First-principles data

the hydrolysis of the Si-Si bond in Si(SiH3)F2-SiH3 (a cluster model of silicon) in aqueous solution (+6 explicit H2O, pure H2O, associative) was studied in ωB97M-V/SMD//B3LYP-D4 (remark: this method missed its lab check), where its Gibbs energy barrier at 25 °C (largest rise from the reactants or any minimum reached first) equals 66.1 kJ/mol and its log10 of the Eyring rate per bond in s⁻¹ (25 °C, in pure water) equals 1.2. Within PBE0-D3(BJ)/SMD//B3LYP-D4, Si–N bond cleavage by aqueous OH⁻ in the silicon nitride cluster model SiF3-NHSiH3 (2 additional explicit H₂O, etchant at 1 mol L⁻¹, alternative pathway (associative) rather than the lowest found) (remark: this method missed its lab check; ωB97M-V's Si-N barriers are far below those from measured etch rates) is found to have a Gibbs energy barrier at 25 °C (largest rise from the reactants or any minimum reached first) of 58.6 kJ/mol. Within r2SCAN-D4/SMD//B3LYP-D4, Si(OSiH3)(OH)2–OSiH3 + H2O (aqueous Si–O cleavage, SiO2 cluster model) (alt. to lowest path found, associative mechanism, pure H₂O, 6 additional explicit H₂O) (remark: this method missed its lab check) is found to have a Gibbs energy barrier at 25 °C (largest rise from the reactants or any minimum reached first) of 64.8 kJ/mol. Within PBE0-D3(BJ)/SMD//B3LYP-D4, Ge(OH)F2-OSiH3 + H2O (aqueous Ge–O cleavage, SiGe oxide cluster model) (alt. to lowest path found, associative mechanism, pure H₂O, 3 additional explicit H₂O) (remark: this method missed its lab check; rough, as a constrained structure stands in for a saddle) is found to have a Gibbs energy barrier at 25 °C (largest rise from the reactants or any minimum reached first) of 29.2 kJ/mol.